First-principles data

When a Zn atom (bonded to 4 O; 3.30 Å from the defect) at an O vacancy (charge +2; the missing O was bonded to 1 In, 1 Ga and 1 Zn; nearest metals Ga at 1.8 Å, Zn at 1.8 Å, In at 2.2 Å, Zn at 2.8 Å and Zn at 3.3 Å) in amorphous InGaZnO₄ with a low mass density of 5.53 g cm⁻³ is calculated with HSE06 on r2SCAN geometries (remark: such values missed their lab check; a learned potential made the glass), the nuclear quadrupole coupling constant C_Q of ⁶⁷Zn is -23.9 MHz.